Computed values

Within DFT (PBEsol), neutral antisite cobalt on the antimony sublattice in half-Heusler ZrCoSb (24-atom supercell) is found to have a mean radial displacement of the defect's first coordination shell (positive outward) of -0.048 angstrom and a greatest distance moved by any host atom of 0.048 angstrom.
Within DFT-LDA, a neutral zinc vacancy (site 2 of 2) in monoclinic Zn<sub>2</sub>GaAl<sub>3</sub>O<sub>8</sub> in Cm (28-atom supercell) is found to have a mean radial displacement of the defect's first coordination shell (positive outward) of 0.092 angstrom and a greatest distance moved by any host atom of 0.123 angstrom.
The (010) surface of PbSO3 in P21/m (10.6 Å film) was studied in DFT (PBEsol), where its average nearest-neighbor distance ⟨d<sub>NN</sub>⟩ equals 1.726 angstrom, its slab thickness between the outermost nuclei equals 10.30 angstrom and its shortest interatomic distance equals 1.501 angstrom.
A (001) film of cadmium monoxide (CdO) (thickness ≈ 12 Å, Mg substituted for the outermost Cd) was studied in DFT (PBE), where its IP equals 4.93 eV.